Calculated properties

crystal  symmetry  theory  valence-band spin splitting [meV]  linear-in-k valence-band spin-splitting parameter [eV Å]  spin splitting Δ_CB [meV]  spin-splitting strength α in the conduction band [eV Å]
BaP2S6  C2/c  r2SCAN + SOC  0.00  0.00  0.00  0.00
LuBa3B9O18  P63/m  r2SCAN + SOC  0.00  0.00  0.00  0.00
K2Be(SO4)2·2H2O  P21/c  r2SCAN + SOC  0.00  0.00  0.00  0.00
RhBiBr6  C2  r2SCAN + SOC  38  0.29  8  0.09
Pb2Rb2Si2O7  P-3m1  r2SCAN + SOC  0.00  0.00  0.00  0.00
SrTe2F10  C2/c  r2SCAN + SOC  0.00  0.00  0.00  0.00
Ba4AsTe2Cl  P2/m  r2SCAN + SOC  0.00  0.00  0.00  0.00
SrTlSeCl  R3m  r2SCAN + SOC  34  0.31  0.00  0.13
AgCe2Cs3Se6  C2/m  r2SCAN + SOC  0.00  0.00  0.00  0.00
PdCuRbSe5  P21/m  r2SCAN + SOC  0.00  0.00  0.00  0.00
Cs2PdH4  P42/mnm  r2SCAN + SOC  0.00  0.00  0.00  0.00
Rb3BrF2  Immm  r2SCAN + SOC  0.00  0.00  0.00  0.00